Compound  Space group  Method  Computed Eg^dir [eV]  Computed SOC-corrected band gap [eV]
SbAsSe3  Pnma  HSE06  1.04  0.93